DFT results

ordered W₀.₅Mo₀.₅Se₂, two-dimensional (2D) nanosheet, strained +2% along both in-plane axes | DFT-PBE | average nearest-neighbor distance ⟨d_NN⟩: 2.556 Å | out-of-plane distance between the outermost atoms: 3.303 Å | shortest center-to-vertex distance in the Mo coordination polyhedron: 2.557 Å | maximum distance from Mo to its first-shell neighbors: 2.563 Å